First-principles data

formula & system & theory & remark & removal energy of the most easily removed site found, with surface species providing any ligands [eV] \\
\hline
partially F-substituted Si(111):Cl (one Cl per top Si atom, 2.6 Cl nm⁻² exchanged for F) & removal of one surface atom as SiF2(g), 1.15 nm² cell & r²SCAN+rVV10 & not checked against measurements; an upper bound & 5.70 \\